We ran PBE+U on Sr3Ru2NiO9 [Cmcm] and found that its average volume per atom is 12.7 Å3/atom.